Calculated properties

- SnP3 [R-3m, #166], cell and coordinates from the r²SCAN meta-GGA: r2SCAN + Boltzmann transport with a constant mean free path (remark: this method missed its lab check) ordinary R_H (B ∥ a, B → 0, 295 K) -3.22 ×10⁻¹⁰ m³/C, 295 K low-field ordinary Hall coefficient (B along c, electrons negative, holes positive) -0.422 ×10⁻¹⁰ m³/C, directional mean of the ordinary Hall coefficient for ω_cτ ≪ 1 at 295 K (R_H < 0 for electrons) -2.29 ×10⁻¹⁰ m³/C
- a single W adatom on monolayer MoS2: r2SCAN+rVV10 distance to the closest S atom at the transition state for the easiest surface hop 2.43 Å, elevation above the unadsorbed surface's outermost atom at the activated state of the easiest hop 1.84 Å, atoms-in-molecules (AIM) charge at the saddle point of the minimum-barrier hop 0.59 e, unsigned Hirshfeld spin moment of the adatom in the transition state for the easiest hop 4.43 μB
- splitting of chemisorbed CoH(PF3) into adsorbed Co(PF3) and a hydrogen adatom on Si-terminated CoSi2(111): rev-vdW-DF2 (remark: this method missed its lab check) reaction barrier measured from the adsorbed reactant 0.15 eV
- a 6-atom In cluster on bare α-Al2O3(0001), unreacted with the surface: HSE06+D3(BJ)//r2SCAN+rVV10 (remark: the same calculation in r2SCAN+rVV10 missed its lab check; the flat form isn't level) energy of the heaped or upright form less the flat-lying form 0.09 eV
- gas-phase dissociative electron attachment e⁻ + SiH3CH2SiH2Me → SiH3CHSiH2CH3 + H⁻, parent molecule: 1,3-disilabutane: PBE0-D3(BJ)//ωB97X-D3(BJ) (remark: not checked against measurements) thermochemical reaction threshold ΔE(0 K) 3.47 eV
- aqueous-phase scission of the Si-O linkage by HF with H3O⁺ in the Si(CH3)(OH)2-OH cluster representing a low-κ organosilicate dielectric, microsolvated by 3 additional H2O, c(preassociated etchant) = 1 mol/L, associative path: ωB97M-V/C-PCM//B3LYP-D4 (remark: this method missed its lab check; in ωB97M-V/SMD it lies below a neighboring minimum, so is no barrier from that side) Gibbs free energy of TS2 (Si–O bond cleavage) relative to the separated reactants at 25 °C 16.9 kJ/mol
- the aqueous oxidation of the Si-Si bond of Si(SiH3)2(OH)-SiH3 (a cluster model of silicon) by H2O2, 3 further explicit waters, etchant at 1 mol/L, multistep oxidation: ωB97M-V/SMD//B3LYP-D4 (remark: this method missed its lab check; in ωB97M-V/SMD it lies below a neighboring minimum, so is no barrier from that side) Gibbs free energy of the first transition state (Si-O bond formation and H transfer) relative to the separated reactants at 25 °C 78.3 kJ/mol
- the reaction TiBr4* + Al* → TiBr3* + AlBr* on Al-terminated γ-TiAl(110): rev-vdW-DF2 (remark: this method missed its lab check) activation energy relative to the separately adsorbed reactants 0.08 eV
- reduced-density amorphous InGaZnO4 (ρ = 5.53 g cm⁻³), O atom (bonded to 2 In and 1 Ga at 1.85 to 2.35 Å), pristine structure from quench run 5: HSE06 on r2SCAN geometries (remark: such values missed their lab check; a learned potential made the glass) C_Q (e²qQ/h) of ¹⁷O 6.29 MHz
- wurtzite-structure AlN with 16.7% of its cation sites occupied by B, (0001) film, -3% biaxial strain, one Al40B8N48 SQS: r2SCAN+rVV10 volume per cation 18.34 Å³, ratio of lattice constants c/a 1.688, u_avg (wurtzite internal parameter) 0.3760, (σ_xx + σ_yy)/2 with z along the plane normal, tensile positive -17.2 GPa
- gas-phase reaction W(PF3)5 → W(PF3)4 + PF3: CCSD(T)//PBE0-D3(BJ) BDE at 298 K 185.2 kJ/mol
- normal spinel Al2MgO4, Hf_{Al}, best-case growth conditions for incorporation, μ_Hf = -0.73 eV and μ_Al = -0.41 eV with the elemental standard states as zero: r2SCAN with HSE06 band edges (remark: not checked against measurements) ΔE_f(q = +1) with the Fermi energy at the VBM -3.31 eV, ΔE_f(q = -1) with the Fermi energy at the VBM 10.14 eV, formation energy with the Fermi level at midgap 0.28 eV